Computed values

Within r2SCAN+rVV10, BiScSe<sub>3</sub> [P2<sub>1</sub>/m] is found to have a lattice thermal conductivity κ<sub>a</sub> at 300 K from r2SCAN BTE calculations of 1.54 W/mK, a b-axis lattice thermal conductivity at 300 K from the Boltzmann transport equation with r2SCAN of 2.86 W/mK, a lattice thermal conductivity along the c axis at 300 K (BTE, r2SCAN) of 1.35 W/mK, a mean free path above which phonons carry half of the heat at 300 K (Boltzmann transport, r²SCAN) of 37.2 nm, a κ<sub>L</sub> (avg., isotopically pure, 300 K, r2SCAN-BTE) of 1.98 W/mK and a τ<sub>4ph</sub>⁻¹/τ<sub>tot</sub>⁻¹ for heat-carrying modes (r2SCAN-BTE, T = 300 K) of 8.7 %.
a (213)-oriented CaAg<sub>2</sub>Si<sub>2</sub> surface [I4/mmm] was studied in DFT (r2SCAN), where its work function Φ equals 3.87 eV.